AgIn2 in I4/mmm, under an applied pressure of 2 GPa
functional: AM05
mean density of states in a window of roughly ±0.2 eV centred on E_F: 0.412 states/eV per atom
Fermi-surface average of v_F: 11.71 10⁵ m/s